First-principles data

We ran DFT (r2SCAN) on Y2MoWAs6 [Pm] and found that its energy of mixing from YWAs3 and YMoAs3 in the P21/m structure is 0.192 meV/atom.